Calculated properties

r²SCAN+rVV10 run on Cs2La2S3 in R-3m finished: formation energy per atom = -1.9 eV atom⁻¹